Calculated properties

| crystal | space group | functional | computed least direct gap [eV] | density [g/cm³] | energy above competing phases [meV/atom] |
|---|---|---|---|---|---|
| Ag2HgGeSe4 | I-42m | HSE | 0.52 | 6.24 | -5 |